With PET-OMat-S (machine-learned potential), we obtain for K2Mg3GeP4 (C222) a heat of formation of -0.52 eV atom⁻¹.

With r2SCAN meta-GGA, we obtain for Y3Zr3SbAs5 (Cm) a heat of formation of -1.46 eV atom⁻¹.